Calculated properties

## zinc-blende SiGe in F-43m, Si-site Zn, an ordered alloy, charge -1, spin 1/2, about Cs symmetry, nucleus: Ge with 4 Si at 2.40 to 2.41 Å, 3.89 Å from the atom with the most spin, mean of 2 alike
HSE06 results
remark: probably depends on the cell's size
net spin on the atom (in its Voronoi cell): 0.031 electrons
net s spin on the atom (in its PAW sphere): 0.002 electrons
net p spin on the atom (in its PAW sphere): 0.019 electrons
net d spin on the atom (in its PAW sphere): 0.001 electrons

## BN in F-43m, C on B's site next to O on N's site, charge +1, spin 1/2, about C3v symmetry, nucleus: C with 3 N at 1.44 Å, part of the defect and with the most spin
r2SCAN on HSE06 geometries results
net spin on the atom (in its Voronoi cell): 0.693 electrons